First-principles data

ZnInGaS4 (I-4); r²SCAN+rVV10; theoretical minimum direct energy gap: 2.39 eV
LuOI (P4/nmm, tetragonal); HSE06+D3; theoretical minimum direct energy gap: 4.47 eV; density ρ: 8.11 g/cc; decomposition energy ΔEd (compound minus competing phases): -123 meV/atom
Rb₂PtI₄Cl₂ (I4/mmm, tetragonal); HSE06; theoretical minimum direct energy gap: 1.76 eV; density ρ: 4.49 g/cc; decomposition energy ΔEd (compound minus competing phases): 18 meV/atom
schafarzikite-type ZnSb₂O₄; HSE06; theoretical minimum direct energy gap: 3.57 eV
Cs₂S₂ (Immm, orthorhombic); r2SCAN; theoretical minimum direct energy gap: 2.23 eV
KGeCl3 (Pna21); HSE06; theoretical minimum direct energy gap: 3.46 eV
Sr₄CoNbO₈ (Cmmm, orthorhombic); r²SCAN+U; theoretical minimum direct energy gap: 2.32 eV
SrCdP₂O₇ (P2₁/c, monoclinic); r2SCAN; theoretical minimum direct energy gap: 4.51 eV